Task: estimate the PBE0-D3(BJ) on r²SCAN+rVV10 geometries result for the reaction Hf-O + H2O → Hf-OH + H-O of one molecule with one Hf-O bond in amorphous HfO2 (mean over 3 typical bonds) (remark: the same calculation in r2SCAN+rVV10 missed its lab check on reaction energies; a learned potential made the glass; the search is unsure in glasses with a metal; many such bonds gave no path; at some sites the attacked bond doesn't fully break; the search may have missed a lower form; at some sites it includes a lasting rearrangement of the glass).
Answer: overall reaction energy from the free gas molecule and guest-free glass to the product (negative if downhill) 0.64 eV

Q: What does r²SCAN-D4//ωB97X-D3(BJ) give for the gas-phase dissociative electron attachment e⁻ + GaCl3(NCMe) → GaCl2(NCMe)⁻ (as loosely held pieces) + Cl (NCMe: acetonitrile) (remark: not checked against measurements)?
A: The thermodynamic threshold (T = 0 K) is 1.52 eV.

Task: estimate the PBE0-D3(BJ) result for the gas-phase reaction HfBr(OMe)3 → HfBr(OMe)2 + OMe (remark: not checked against measurements).
Answer: bond dissociation enthalpy, ΔH_298 472.9 kJ mol⁻¹ and entropy of reaction at 298 K and 1 bar 181 J/(mol K)

Task: estimate the rev-vdW-DF2 result for CH2CCCCH2 adsorbed on the Co/Si-terminated CoSi2(110) surface.
Answer: d_min(C–Co), adsorbate C to surface Co 2.07 Å, d_min(C–Si), adsorbate C to surface Si 1.88 Å, length of the longest C-H bond within the adsorbed species 1.10 Å and maximum C-C bond length within the adsorbate 1.45 Å

Q: What does harmonic transition-state theory on rev-vdW-DF2 give for dissociation of adsorbed CH3CH2CH3 into CH3CH2CH2* and H* on Al-terminated Al3Ti(110) (remark: this method missed its lab check on barriers)?
A: The log10 kf(200 °C) in s⁻¹ is -4.1, the log10 kf(300 °C) in s⁻¹ is -1.3, the log10 kf(400 °C) in s⁻¹ is 0.6, the log10 of the backward rate constant in site⁻¹ s⁻¹ at 300 °C and unit coverages is 3.6 and the log10 of the reactive sticking coefficient at 300 °C is -14.1.

Task: estimate the harmonic transition-state theory on rev-vdW-DF2 result for cyclo[CH(SiI)CHCHCHCH]* -> cyclo[CH(Si)CHCHCHCH]* + I* on Si-terminated Mo3Si(110) (remark: this method missed its lab check on barriers).
Answer: log10 kf(200 °C) in s⁻¹ 10.7, log10 kf(300 °C) in s⁻¹ 11.5, log10 kf(400 °C) in s⁻¹ 12.0 and log10 of the backward rate constant in site⁻¹ s⁻¹ at 300 °C and unit coverages 10.6

Task: estimate the LAK on r²SCAN geometries result for an O atom (bonded to 2 In and 1 Ga at 1.81 to 2.14 Å) in a-InGaO (In:Ga = 1:5) (quenched structure 2, no defects) (remark: such values missed their lab check; a learned potential made the glass).
Answer: ¹⁷O C_Q 4.60 MHz

Q: What does rev-vdW-DF2//r²SCAN+rVV10 give for the reaction WF6 → WF5* + F* at a full inhibitor layer of (dimethylamino)trimethylsilane (bound by SiMe3(NMe2) + H* → SiC3H9* + C2H7N; 2.8 per nm²) on a-SiO2 (4.1 OH/nm²) (surface cell area 1.45 nm²) (remark: not checked against measurements; from a constrained structure, not a true saddle; includes a rearrangement of the surface; one patch of a glass that a learned potential made; the slab has a lower form)?
A: The transition-state energy relative to the separated reactants is 0.87 eV, the activation energy Ea referenced to the adsorbed state is 1.14 eV and the ΔETS, inhibited minus uninhibited surface, each at its best site is 0.33 eV.

Q: What does DFT (r2SCAN) give for an In atom (bonded to 4 O; 3.45 Å from the defect) at interstitial H (charge +1; as a hydroxyl; nearest metals Zn at 2.4 Å, Zn at 2.4 Å, Ga at 2.7 Å, In at 2.9 Å and Zn at 3.4 Å) in amorphous InGaZnO4 with a low mass density of 4.75 g cm⁻³ (remark: not checked against measurements; a learned potential made the glass; without the cell's charged background, about 0.2 eV higher per unit of positive charge; with the core hole its sign may differ)?
A: The In 1s binding energy shift in the initial-state approximation, relative to the In mean in the pristine film is 0.21 eV and the defect-induced initial-state shift in the In 1s binding energy of the same atom is 0.10 eV.

Task: estimate the rev-vdW-DF2 result for the reaction N2H4* → 2 NH2* on Ir(111) precovered with 13.6 F per nm² (1.03 nm² cell) (remark: not checked against measurements).
Answer: reaction energy for separately adsorbed reactants and products 0.14 eV

Task: estimate the ωB97X-D3(BJ) result for gaseous CoFCl (name: chlorofluorocobalt).
Answer: zero-point energy 0.083 eV

Task: estimate the rev-vdW-DF2 result for SiH4 on unpassivated, bare Cu(110) (associative (non-dissociative) adsorption at 0.93 nm⁻²) (remark: the same calculation in r2SCAN+rVV10 missed its lab check; at best metastable, as a reacted form is lower in r2SCAN+rVV10).
Answer: adsorption energy E_ads (negative = exothermic) -0.64 eV

Task: estimate the ωB97X-D3(BJ) result for the gas-phase oxidative addition MoCp2 + CH4 → MoH(CH3)Cp2.
Answer: C···H separation in the product after cleavage of this bond 2.40 Å, BO_Mayer(C–H) of the broken bond in the product 0.00, r_Mo–C (new bond, product geometry) 2.23 Å, Mayer bond order of the product's new molybdenum–carbon bond 0.96, r_Mo–H (new bond, product geometry) 1.67 Å and Mayer bond order of the product's new molybdenum–hydrogen bond 0.83

Q: What does PBE0-D3(BJ)//ωB97X-D3(BJ) give for the gas-phase ion-pair formation e⁻ + Rh(C5Me5) → Rh⁻ + C5Me5⁺ + e⁻ (remark: not checked against measurements; an atom's spin-orbit lowering may be too small)?
A: The thermodynamic threshold (T = 0 K) is 8.61 eV.

Task: estimate the ωB97M-V/SMD//B3LYP-D4 with 12 explicit outer waters result for aqueous CH3N5 (singlet, protonated at ring N; ligand, in any protonation state: 5-aminotetrazolate).
Answer: average net IAO charge on all outer waters combined -0.09 e

Q: What does r²SCAN-D4//ωB97X-D3(BJ) give for the dissociation of an isolated TaHCl3 molecule into TaHCl2 and Cl⁻ upon capture of a free electron (remark: not checked against measurements)?
A: The thermodynamic threshold (T = 0 K) is 1.10 eV.

Q: What does HSE06//r²SCAN+rVV10 give for initially bare a-Al2O3 with 0.9 HCl adsorbed per nm² (1.11 nm² supercell) (remark: a rebuilt layer, which a real surface needn't reach; one patch of a glass that a learned potential made)?
A: The change in vacuum level on surface modification, aligned to the potential in the slab interior is 0.30 eV.

Q: What does RPBE//rev-vdW-DF2 give for the reaction Mo((CH3)3CN)2(N(CH3)2)2* + H* → Mo((CH3)3CN)2(N(CH3)2)* + HN(CH3)2* on Si-terminated tetragonal MoSi2(112) (remark: this method puts whole depositions too far uphill)?
A: The reaction energy for separately adsorbed reactants and products is -1.35 eV.

Q: What does ωB97M-V//ωB97X-D3(BJ) give for gaseous ZrCl4(PH3) (name: tetrachloro(phosphine)zirconium)?
A: The change in cation energy upon geometry optimization from the neutral structure is -0.84 eV and the energy change of the anion on relaxation from the neutral geometry is -0.47 eV.

Task: estimate the PBE0-D3(BJ)//ωB97X-D3(BJ) result for the polar dissociation of an isolated CH3CHFCH3 molecule to CH3CFCH3⁺ and H⁻ by electron impact (parent molecule: 2-fluoropropane) (remark: not checked against measurements).
Answer: thermodynamic threshold (T = 0 K) 10.45 eV

Task: estimate the r²SCAN-D4//ωB97X-D3(BJ) result for the gas-phase dissociative ionization e⁻ + GeH(OMe)3 → Ge(OMe)3⁺ + H + 2 e⁻ (remark: not checked against measurements).
Answer: thermodynamic threshold (T = 0 K) 10.46 eV

Task: estimate the r²SCAN+rVV10 result for one Au atom on a free-standing trigonal-prismatic (1H) WSe2 monolayer missing one Se atom from its upper face (adsorption site on approach from below) (remark: this method missed its lab check).
Answer: height relative to the layer mid-plane (negative below) -3.80 Å

Q: What does HSE06//r²SCAN+rVV10 give for the reaction HBr(g) → HBr(surface, split or whole) on clean (110) surface of InP following HBr adsorption to a coverage of 4.1 molecules/nm² (1.47 nm² supercell) (remark: r2SCAN+rVV10 missed its lab check on metals)?
A: The mean ΔE_rxn from zero up to this coverage is -1.66 eV and the mean energy of reaction for raising the coverage from 2.0 per nm² to this value is -1.72 eV.

Q: What does r²SCAN ΔSCF on r²SCAN+rVV10 geometries give for an F atom (bonded to Al of the surface; F-surface Al 1.67 Å; one of 2 alike) of reacted NF3 (split into N (on N) and 3 × F (on Al)) on bare AlN(10-10) (coverage 1.08 per nm²) (remark: not checked against measurements; other products may be lower)?
A: The F 1s binding energy shift relative to F bonded to N in gas-phase NF3 is -5.82 eV, the initial-state part of BE(F 1s) − BE(1s of N-bonded F in NF3 gas) is -4.70 eV and the core-hole screening part of the F 1s CLS relative to F bonded to N in an isolated NF3 molecule is -1.12 eV.

Task: estimate the HSE06-D3(BJ)//r²SCAN+rVV10 result for the reaction SiH2Cl* + H* → SiH2* + HCl(g) (elimination from an adsorbed fragment; the group's Cl leaves with the other site's H, and its Si atom bonds to that site) at two neighbouring rebonded atoms at a step's foot (Si-SiH2Cl and Si-H) on otherwise H-covered Si(001)-2×1 with rebonded SB steps (4.73 nm² cell) (remark: not checked against measurements).
Answer: overall reaction energy, products separated 2.07 eV, ΔE_rxn (adsorbed products, before desorption) 1.81 eV and product desorption energy 0.25 eV

Q: What does harmonic transition-state theory on r²SCAN+rVV10//rev-vdW-DF2 give for the reaction Ru(C2H5)Cp(CO)2* + H* → RuCp(CO)2* + C2H6* on Ru(10-15) (remark: the same calculation in rev-vdW-DF2 missed its lab check on barriers; a much lower path may exist)?
A: The log10 of the forward rate coefficient in s⁻¹ per surface site at 200 °C, for unit coverages of the reactants is -12.2, the log10 of the forward rate coefficient in s⁻¹ per surface site at 300 °C, for unit coverages of the reactants is -7.6, the log10 of the forward rate coefficient in s⁻¹ per surface site at 400 °C, for unit coverages of the reactants is -4.4 and the log10 of the backward rate constant in site⁻¹ s⁻¹ at 300 °C and unit coverages is -21.8.

Task: estimate the RPBE//r²SCAN+rVV10 result for the reaction F(g) → F(surface) on initially bare NiSi(010) surface (Pnma, shortest axis b) at an adsorbed F coverage of 10.6 nm⁻² (1.13 nm² supercell) (remark: not checked against measurements; a rebuilt layer, which a real surface needn't reach; the starting surface has a lower form).
Answer: mean ΔE_rxn from zero up to this coverage -4.66 eV

Task: estimate the r²SCAN+rVV10 result for the reaction RuO4 → RuO3* + O* on bare (111) face of platinum (surface cell area 1.07 nm²) (remark: not checked against measurements; its electronic state is in doubt).
Answer: ΔE, separated reactants → adsorbed products -2.40 eV

Q: What does detailed balance with unit sticking on optB88-vdW//rev-vdW-DF2 give for CHCCHCHCCH adsorbed on the W(110) surface (remark: the same calculation in rev-vdW-DF2 missed its lab check on binding energies)?
A: The log10 of the desorption rate constant in s⁻¹ at 200 °C is -66.7, the log10 of the desorption rate constant in s⁻¹ at 300 °C is -51.4 and the log10 of the desorption rate constant in s⁻¹ at 400 °C is -40.7.

Q: What does ωB97M-V//ωB97X-D3(BJ) give for gaseous RuO2Br2 (name: dibromodioxoruthenium) (remark: not checked against measurements)?
A: The adiabatic ionization potential is 10.12 eV and the electron affinity E(optimized neutral) − E(optimized anion) is 3.60 eV.

Q: What does LDA on r²SCAN+rVV10 geometries give for a free-standing (001) film of 3 cation layers cut from α-PbO2-type (Pbcn) GeO2 (indexed on a 4.3 × 5.3 × 4.8 Å cell, bare) (remark: not checked against measurements; it may have no barrier to the lower form; only metastable)?
A: The surface energy σ (mean of both faces) is 1.8 J m⁻², the energy with the rutile-structured bulk (P42/mnm) taken as zero is 955.9 meV per cation and the size of the vacuum-level shift from one face to the other is 0.00 eV.

Measurements on ZrSi2 (Cmcm) find a work function of 3.95 eV.
Q: What does r²SCAN+rVV10//rev-vdW-DF2 give for the (011) surface of ZrSi2 in Cmcm (outer planes as cut: Si2/Zr/Si/Si at depths of 0.0/0.5/0.7/1.1 Å, axes: 3.7 × 14.8 × 3.7 Å) (remark: not checked against measurements; the surface reconstructs far from this termination)?
A: The E_vac − EF is 4.5 eV.